Calculated properties

[transition-state theory with Eckart tunneling on ωB97M-V//ωB97X-D3(BJ)] gas-phase ligand exchange Ti(CH3)CpCl2 + Al(CH3)3 → Ti(CH3)2CpCl + Al(CH3)2Cl (remark: not checked against measurements; overstated, as the saddle lies below the reactants): log10 of the high-pressure-limit rate constant (cm³ molecule⁻¹ s⁻¹) at 100 °C = -15.9, log10 of the high-pressure-limit rate constant (cm³ molecule⁻¹ s⁻¹) at 200 °C = -15.8, log10 of the high-pressure-limit rate constant (cm³ molecule⁻¹ s⁻¹) at 300 °C = -15.8, log10 of the high-pressure-limit rate constant (cm³ molecule⁻¹ s⁻¹) at 400 °C = -15.7
[transition-state theory on HSE06-D3(BJ)//r2SCAN+rVV10] α-cristobalite SiO2(101) with 4.9 single silanols per nm², reaction O-H* + SiHMe3 → O-SiMe3* + H2 (first ligand exchange), 1.63 nm² cell (remark: r2SCAN+rVV10 missed its lab check on barriers): log10 of the barrier-crossing rate in s⁻¹ per vacant site from the gas phase at 100 °C and 1 Torr = -15.1, log10 of the barrier-crossing rate in s⁻¹ per vacant site from the gas phase at 200 °C and 1 Torr = -11.7, log10 of the barrier-crossing rate in s⁻¹ per vacant site from the gas phase at 300 °C and 1 Torr = -9.5, log10 of the barrier-crossing rate in s⁻¹ per vacant site from the gas phase at 400 °C and 1 Torr = -7.8, base-10 log of the elementary-step rate constant, in s⁻¹, from the adsorbed initial state at 100 °C = -10.2, base-10 log of the elementary-step rate constant, in s⁻¹, from the adsorbed initial state at 200 °C = -5.6
[r2SCAN] amorphous 3:2:1 indium-gallium-zinc oxide, O atom (bonded to 2 In and 1 Ga at 1.91 to 2.12 Å), defect-free, quenched sample 3 (remark: such values missed their lab check; a learned potential made the glass): ¹⁷O quadrupolar coupling constant C_Q = 3.20 MHz, quadrupolar asymmetry parameter η_Q = 0.65
[optB88-vdW//rev-vdW-DF2] dissociation of adsorbed MoO₂I into adsorbed MoOI and O on O-precovered Mo(110) (6.2 O atoms per nm²), 1.12 nm² cell (remark: the same calculation in rev-vdW-DF2 missed its lab check on clean surfaces' barriers; the layer rearranges into a higher form than its reference, and a lower one may exist): E_a from the adsorbed reactant = 0.44 eV
[G0W0@ωB97X-D3(BJ)//ωB97X-D3(BJ)] gaseous AlMe(CF3), name: methyl(trifluoromethyl)aluminium (remark: not checked against measurements): binding energy of occupied level 13, counted from the highest, with levels of like energy grouped = 22.7 eV, binding energy of occupied level 14, counted from the highest, with levels of like energy grouped = 37.4 eV, binding energy of occupied level 15, counted from the highest, with levels of like energy grouped = 39.8 eV
[PBEsol ΔSCF on HSE06 geometries] Al2O3 on GaN(0001), O atom (bonded to 3 Al at 1.81 to 1.88 Å; 5.4 Å from the defect's centre; 3.2 Å into the amorphous Al2O3 from the interface at the Ga face (0001) of GaN) at an O vacancy (charge 0; 1.1 Å into the amorphous Al2O3 from the interface at the Ga face (0001) of GaN) in a stack (remark: atoms' shifts narrowly missed their lab check; one small model of the interface; the glass has partly ordered): O 1s final-state shift, referenced to the mean peak position in the interior of the pristine amorphous Al₂O₃ = -0.26 eV
[HSE06 ΔSCF on r2SCAN+rVV10 geometries] hydroxylated monoclinic HfO2(001), with 7.6 bridging OH per nm², surface O atom (bonded to 2 Hf, and to Hf of the adsorbate; 0.3 Å below the adsorbate-free surface's top heavy atom) beside intact adsorbed HfCl4, coverage 0.95 per nm² (remark: its lab check passed, but had no case like this; partly dissociated, with a bond stretched by over 18%): O 1s binding energy (referenced to the vacuum level of the adsorbate-free surface, calibrated to one measured line) = 535.32 eV, O 1s binding energy shift relative to the substrate peak = 0.00 eV
[HSE06 ΔSCF on r2SCAN geometries] β-Ga₂O₃ (C2/m, No. 12), Al_{Ga}-In_{Ga} complex, charge 0, on the Ga site with 6 O at 1.94 to 2.07 Å, atom: O with 1 Ga at 1.83 Å, 1 Al at 1.86 Å and 1 In at 2.10 Å, 1.9 Å from the defect (remark: such values missed their lab check): O 1s core-level shift relative to the same site in the perfect crystal = -0.15 eV, O 1s BE shift referenced to the mean over O sites in the pristine host = -0.38 eV
[r2SCAN] amorphous ternary oxide containing indium and gallium in a mole ratio of 1 to 2, Ga atom (bonded to 4 O; 2.79 Å from the defect) at an O vacancy (charge 0; the missing O was bonded to 3 Ga; nearest metals Ga at 1.5 Å, In at 2.2 Å, Ga at 2.8 Å, Ga at 2.9 Å and Ga at 3.4 Å) (remark: such values missed their lab check; a learned potential made the glass): quadrupole interaction constant C_Q of the ⁷¹Ga nucleus = 13.2 MHz, quadrupolar asymmetry parameter η_Q = 0.49
[PBE0-D3(BJ)//ωB97X-D3(BJ)] homogeneous gas-phase protolytic reaction between SiH₃N(CH₃)₂ and PH₃ producing CH₃N(CH₃)SiH₂PH₂ and H₂: reaction enthalpy ΔH_r (298 K) = -18.9 kJ mol⁻¹
[DD-PBE0 on HSE06 geometries] AlN, Ca_{Al}-Zr_{Al} complex, charge -1, spin 1/2, about Cs symmetry, nucleus: Al with 4 N at 1.87 to 1.92 Å, 3.0 Å from the atom with the most spin (remark: the isotropic part lacks core polarization): ²⁷Al isotropic hyperfine coupling constant = 33.7 MHz, ²⁷Al anisotropic hyperfine constant b (A∥ = a + 2b) = 0.60 MHz
[PBEsol on HSE06 geometries] hexagonal La2O3 (P-3m1), Al on La's site next to Sr on La's site, charge 0, spin 1/2, about C1 symmetry, nucleus: Sr with 6 O at 2.39 to 2.81 Å, part of the defect, 5.46 Å from the atom with the most spin (remark: a lower, rearranged state exists): C_Q(⁸⁷Sr) = 83.3 MHz, spin-up minus spin-down electron count in the atom's Voronoi cell = 0.000 electrons
[harmonic transition-state theory on r2SCAN+rVV10//rev-vdW-DF2] the reaction ScCp2Cl* → Sc(cyclo[CCHCHCHCH])CpCl* + H* on Al/Sc-terminated Al3Sc(111) precovered with 2.5 (Cp) per nm², 2.03 nm² cell (remark: the same calculation in rev-vdW-DF2 missed its lab check on clean surfaces' barriers; the surface itself rearranges; any barrier to entering the layer is left out; may be too fast, as any rise to the separated fragments isn't counted): log10 γ (reaction probability per gas-phase collision with the surface, no blocking by the layer, 300 °C) = -6.3
[harmonic transition-state theory on r2SCAN+rVV10//rev-vdW-DF2] the reaction Rh(MeCp)(chd)* → Rh(MeCp)* + chd* on Rh(111) precovered with 10.2 H per nm², 1.57 nm² cell, chd: 1,3-cyclohexadiene (remark: the same calculation in rev-vdW-DF2 missed its lab check on clean surfaces' barriers; any barrier to entering the layer is left out; the saddle is mainly another motion than the bond's breaking; the slab's lower magnetic state isn't used; may be too fast, as any rise to the separated fragments isn't counted): log10 γ (reaction probability per gas-phase collision with the surface, no blocking by the layer, 300 °C) = -3.6
[DD-r2SCAN] monoclinic ZrO₂, N_{O}, on the O site with 3 Zr neighbours at a mean 2.09 Å, net spin 1 μB at charge +4 and 0 μB at charge +3, in a metastable form at charge +4 (remark: it has rearranged away from the named sites; one charge is never the lowest (negative U); the spin is unsure; such values missed their lab check): emission linewidth at 0 K for electron capture by the +4 charge state = 0.62 eV
[r2SCAN+rVV10] an uncharged 180° domain wall in an NbOI2-type monolayer of NbOClI (Cl above, I below), started between two pairs of chains, two walls per 4 cells (remark: not checked against measurements; the wall may be at a saddle, and functionals differ widely): σ_DW (negative if stripe domains are more stable) = 0.02 meV/Å, DW thickness via the steepest gradient between neighboring rows = 4.2 Å, polar displacement ratio u_max/u_0 (peak between walls over uniform layer) = 1
[rev-vdW-DF2 with spin-orbit coupling] 3-layer stack of α-In2Se3-type In2S3 (fourfold side up) in AcBbA BaCcB CbAaC stacking, sites lettered from the bottom, anions in capitals (remark: not checked against measurements; rough, as the gap is nearly or fully closed; a negative gap means that bands overlap): theoretical E_gap = -0.04 eV
[PBEsol on r2SCAN+rVV10 geometries] self-standing TiO₂(210) film of 4 cationic layers derived from the bulk brookite structure, indexed on a 9.2 × 5.4 × 5.1 Å cell, with 4 HF taken up on each face per 73 Å² cell (remark: not checked against measurements; sensitive to the arrangement of H): magnitude of the vacuum potential step across the slab = 0.00 eV
[RPBE on rescaled r2SCAN geometries] HfSi₂ (Cmcm, No. 63), free-standing [001] nanowire (d = 0.58 nm), 6 atoms per repeat, as Hf2Si4 (remark: this method missed its lab check on elements' work functions): work function Φ = 4.07 eV
[HSE06 on r2SCAN geometries] reduced-density amorphous InGaZnO₄ (ρ = 5.24 g cm⁻³), metal with a share of the trapped electrons at interstitial H (charge -1; with two electrons trapped on metals) (remark: such values missed their lab check, which had only other elements; a learned potential made the glass; some sites may ionize in a larger cell; some sites aren't minima in HSE06; most sites include a lasting rearrangement of the glass; most sites are probably less stable than at charge +1): site-averaged magnitude of C_Q for ¹¹⁵In (37 sites with In in that position) = 322 MHz, ¹¹⁵In nuclear quadrupole coupling constant C_Q (absolute value, minimum over 37 indium sites) = 110 MHz, maximum magnitude of the ¹¹⁵In quadrupolar coupling constant C_Q over 37 In sites = 497 MHz, ¹¹⁵In NQCC (C_Q) magnitude scatter (1σ, N = 37 In sites) = 94 MHz, mean magnitude of the ¹¹⁵In quadrupolar coupling constant C_Q over the 14 sites coordinated by 4 O = 304 MHz
[HSE06 + one-dimensional multiphonon theory] GaSb, vanadium substituting for Ga, net spin 2 μB at charge 0 and 3 μB at charge -1 (remark: other routes probably dominate; such values missed their lab check badly, and real capture can be far faster): hole capture cross section by direct multiphonon emission at room temperature for the defect in charge state -1 = 4.8e-18 cm², hole capture cross section by direct multiphonon emission at 150 K for the defect in charge state -1 = 1.2e-20 cm², hole capture cross section by direct multiphonon emission at 450 K for the defect in charge state -1 = 6.6e-17 cm², nonradiative hole capture coefficient at room temperature, direct multiphonon emission, for a centre initially in charge state -1 = 8.4e-11 cm³/s, activation energy of the hole capture cross section near 300 K for charge state -1 = 0.19 eV
[RPBE on r2SCAN geometries] MoC (P6̄m2, No. 187), Au diffusion via vacancies, on C's site, paired with a vacancy of C (remark: not checked against measurements; the host rearranges differently round the pair and the lone vacancy): vacancy–solute binding energy, positive for attraction = 0.80 eV
[RPBE//r2SCAN+rVV10] (110) surface of ZnF₂ with one extra ZnF₂ unit, ligand transfer F* + SiCl4 → Cl* + SiFCl3, which hands Cl to the added Zn atom (originally bonded to 5 F), 1.65 nm² cell (remark: not checked against measurements; the product has a lower form): reaction energy from the separated reactants to the separated products = -1.06 eV, product desorption energy = -0.42 eV
[RPBE-D3(0) on r2SCAN+rVV10 geometries] one H atom on free-standing graphene with a divacancy rebuilt as three pentagons and three heptagons (remark: barely checked against measurements): adsorption energy at the most favorable site (isolated-atom reference, positive if exothermic) = 2.49 eV, E_ads(½ H₂) at the deepest site = -0.21 eV, change in adsorption energy from the pristine sheet to the deepest site, negative if more strongly bound = -1.66 eV